Computed values

aqueous-phase [SiO(C6H5O)(OH)2]− (tetrahedral, singlet, ligand bound by 1 phenolic O; ligand, in any protonation state: phenolate) was studied in B3LYP-D4/C-PCM with 12 explicit outer waters, where its mean Si–O(phenolic) bond length equals 1.675 Å, its mean distance from silicon to its oxo oxygen atoms equals 1.585 Å, its mean silicon–oxygen distance for coordinated OH⁻ equals 1.647 Å, its no. of H-bonds donated to outer H₂O equals 2 and its count of accepted hydrogen bonds from outer-sphere water equals 5.